## pair of bare Ru(0001) and, as its reference, amorphous TiO2 with 4.1 OH/nm², initial uptake of tetrakis(dimethylamido)titanium with no inhibitor, P_prec = 10 Pa
transition-state theory on rev-vdW-DF2//r²SCAN+rVV10 (no better than guessing on published processes) results
remark: this method missed its lab check on sticking probabilities; first steps on ideal surfaces, not a film's selectivity; one patch of a glass that a learned potential made; this approach missed its lab check on selectivity; uptake on Ru(0001) may be too high; uptake on TiO2 may be too high
log10 of the uptake rate on Ru(0001) over that on TiO2 (150 °C): 0.0
log10 of the uptake rate on Ru(0001) over that on TiO2 (250 °C): 0.0
log10 of the uptake rate on Ru(0001) over that on TiO2 (350 °C): 0.0